When Cr$_{3}$O$_{8}$ in P$\bar{3}$, no. 147 is calculated with r2SCAN+U (remark: the magnetic order is undecided), the magnetic moment per atom is 0.18 μB per atom.
We ran r2SCAN on NiWP in P4/nmm, no. 129 and found that its magnetic moment per atom is 0.00 μB per atom.
We ran r2SCAN on Ru$_{2}$NpGe$_{2}$ in I4/mmm, no. 139 and found that its magnetic moment per atom is 0.00 μB per atom.
We ran r2SCAN on BePdF6 in R-3 and found that its magnetic moment per atom is 0.00 μB per atom.